Simulation summary

Rh5 V1(010) surface [No. 65], 11.2 Å thin film
functional: LDA (VWN)
density of states within about 0.2 eV of the Fermi level: 1.037 states/eV per atom